Simulation summary

compound, space group, theory, energy relative to the P6322 phase [meV atom⁻¹]
CdI2-type SiS2, P-3m1, r²SCAN+D4, -214.2